First-principles data

cubic CoCu (space group #221) was studied in r2SCAN (remark: doubtful: it includes the strain energy of another functional's geometry), where its ΔE relative to P-6m2 equals 198.6 meV/atom. Within PET-OMAD-S (machine-learned potential), hexagonal GaSe (space group #194) (remark: doubtful: it includes the strain energy of another functional's geometry) is found to have a ΔE relative to P-6m2 of 263.9 meV/atom.